Computed values

Calculations on ScIrPtAl in No. 216 with r2SCAN yield a mean atoms-in-molecules (AIM) charge on Sc of 1.64 e, a mean atoms-in-molecules (AIM) charge on Ir of -1.91 e, a mean atoms-in-molecules (AIM) charge on Pt of -1.72 e and a mean atoms-in-molecules (AIM) charge on Al of 1.99 e. With r2SCAN, we obtain for Sr3Ti2O5F4 in No. 139 a mean atoms-in-molecules (AIM) charge on Sr of 1.69 e, a mean atoms-in-molecules (AIM) charge on Ti of 2.36 e, a mean atoms-in-molecules (AIM) charge on O of -1.30 e and a mean atoms-in-molecules (AIM) charge on F of -0.82 e. With r2SCAN+rVV10, we obtain for BaUBr6 in No. 9 a mean atoms-in-molecules (AIM) charge on Ba of 1.58 e, a mean atoms-in-molecules (AIM) charge on U of 2.22 e and a mean atoms-in-molecules (AIM) charge on Br of -0.63 e. Calculations on Hf2MnRu in No. 123 with r2SCAN yield a mean atoms-in-molecules (AIM) charge on Hf of 1.27 e, a mean atoms-in-molecules (AIM) charge on Mn of -0.72 e and a mean atoms-in-molecules (AIM) charge on Ru of -1.81 e. Calculations on C18H28CuN6O10 in No. 2 with r2SCAN+rVV10 yield a mean atoms-in-molecules (AIM) charge on N of -0.64 e, a mean atoms-in-molecules (AIM) charge on H of 0.26 e, a mean atoms-in-molecules (AIM) charge on Cu of 1.09 e, a mean atoms-in-molecules (AIM) charge on C of 0.29 e and a mean atoms-in-molecules (AIM) charge on O of -0.96 e. Calculations on Ba6Rh2Pd in No. 162 with r2SCAN yield a mean atoms-in-molecules (AIM) charge on Ba of 0.90 e, a mean atoms-in-molecules (AIM) charge on Rh of -1.83 e and a mean atoms-in-molecules (AIM) charge on Pd of -1.64 e. Calculations on Mg2VGa3 in No. 63 with r2SCAN yield a mean atoms-in-molecules (AIM) charge on Mg of 1.54 e, a mean atoms-in-molecules (AIM) charge on V of 0.28 e and a mean atoms-in-molecules (AIM) charge on Ga of -1.12 e. With r2SCAN, we obtain for ScZr4In5 in No. 123 a mean atoms-in-molecules (AIM) charge on Sc of 1.23 e, a mean atoms-in-molecules (AIM) charge on Zr of 0.87 e and a mean atoms-in-molecules (AIM) charge on In of -0.94 e.